r2SCAN meta-GGA predicts that La3Ru3Al intermetallic (space group No. 63) has an intraband plasma frequency of 3.07 eV, a root mean square (RMS) electron velocity on the Fermi surface of 3.65 ×10⁵ m/s, a ρ·λ of 20.5 ×10⁻¹⁶ Ω m², a lowest free-carrier plasma energy of 2.37 eV, a ħω_p (max) of 4.03 eV and a best-axis ρλ of 11.9 ×10⁻¹⁶ Ω m².

r2SCAN meta-GGA predicts that Ru2InSn (space group Fm-3m) has an intraband plasma frequency of 5.79 eV, a root mean square (RMS) electron velocity on the Fermi surface of 8.13 ×10⁵ m/s and a ρ·λ of 12.1 ×10⁻¹⁶ Ω m².

r²SCAN+U predicts that BaW16O42(P2O7)2 (space group No. 12) has an intraband plasma frequency of 2.39 eV, a root mean square (RMS) electron velocity on the Fermi surface of 5.20 ×10⁵ m/s, a ρ·λ of 48.4 ×10⁻¹⁶ Ω m², a lowest free-carrier plasma energy of 0.19 eV, a ħω_p (max) of 3.07 eV and a best-axis ρλ of 29.2 ×10⁻¹⁶ Ω m².

r2SCAN meta-GGA gives Ca2ZrPt4Ge3 (calcium zirconium platinum germanide) (space group No. 115) an intraband plasma frequency of 3.05 eV, a root mean square (RMS) electron velocity on the Fermi surface of 3.60 ×10⁵ m/s, a ρ·λ of 21.3 ×10⁻¹⁶ Ω m², a lowest free-carrier plasma energy of 2.79 eV, a ħω_p (max) of 3.17 eV and a best-axis ρλ of 19.1 ×10⁻¹⁶ Ω m².